Within r²SCAN+rVV10, rock-salt thallium chloride (Fm3̄m, No. 225) is found to have a ΔH_f of -1.18 eV atom⁻¹. Measurements on TlCl (Pm-3m) find a formation enthalpy of -48.6 kcal/mol (298 K).

Mn₃Ge₂O₈ (C2, No. 5) was studied in r²SCAN+U, where its ΔH_f equals -1.97 eV atom⁻¹.

Within r²SCAN+rVV10, Cr₂RhVS₆ (R3̄, No. 148) is found to have a ΔH_f of -0.99 eV atom⁻¹.

Within hybrid DFT (HSE06), CaSiP₂ (I4̄2d, No. 122) is found to have a ΔH_f of -0.75 eV atom⁻¹.

V₃AsN (Cmcm, No. 63) was studied in r²SCAN+rVV10, where its ΔH_f equals -0.90 eV atom⁻¹.

Na5Li2Mo3O10 (C2/m) was studied in DFT (r2SCAN), where its ΔH_f equals -2.04 eV atom⁻¹.

Ti₄NbOs₂Cu (P4/mmm, No. 123) was studied in DFT (r2SCAN), where its ΔH_f equals -0.39 eV atom⁻¹.

Within DFT-PBE, LiScIrSb (F4̄3m, No. 216) is found to have a ΔH_f of -0.79 eV atom⁻¹.

Within hybrid DFT (HSE06), Ca2GeSiN4 (C2) is found to have a ΔH_f of -0.79 eV atom⁻¹.

FeNiBe₄ (P4/mmm, No. 123) was studied in DFT (r2SCAN), where its ΔH_f equals -0.20 eV atom⁻¹.

La₄C₂Cl₅ (Immm, No. 71) was studied in DFT-PBEsol, where its ΔH_f equals -1.75 eV atom⁻¹.

WS₄ (Cm, No. 8) was studied in r²SCAN+rVV10, where its ΔH_f equals -0.50 eV atom⁻¹.

Co₂FeS₄ (Fd3̄m, No. 227) was studied in DFT (r2SCAN), where its ΔH_f equals -0.53 eV atom⁻¹.

Within r²SCAN+rVV10, Pb₂SI₂ (P4̄m2, No. 115) is found to have a ΔH_f of -0.61 eV atom⁻¹.

Ca2TiO4 (P21) was studied in DFT (r2SCAN), where its ΔH_f equals -3.27 eV atom⁻¹.

Zr₆FeIn₂ (P6̄2m, No. 189) was studied in DFT (r2SCAN), where its ΔH_f equals -0.24 eV atom⁻¹.

Within DFT (r2SCAN), YbPt (Pnma, No. 62) is found to have a ΔH_f of -1.19 eV atom⁻¹.

Within DFT (r2SCAN), LuMg₃ (Pm3̄m, No. 221) is found to have a ΔH_f of -0.01 eV atom⁻¹.

Within DFT-PBE, Li₂ReN₃ (Imm2, No. 44) is found to have a ΔH_f of -0.41 eV atom⁻¹.

FeCrO3 (R3c) was studied in DFT (r2SCAN), where its ΔH_f equals -2.05 eV atom⁻¹.

CoTeBr (C2/m, No. 12) was studied in r²SCAN+rVV10, where its ΔH_f equals -0.31 eV atom⁻¹.

Ca₂Mn₂(CN₂)N₂ (R3̄m, No. 166) was studied in r²SCAN+rVV10, where its ΔH_f equals -0.89 eV atom⁻¹.

Mg10O10S (P2) was studied in r²SCAN+rVV10, where its ΔH_f equals -2.85 eV atom⁻¹.

Within DFT (r2SCAN), NbS₂Cl₂ (C2/m, No. 12) is found to have a ΔH_f of -1.24 eV atom⁻¹.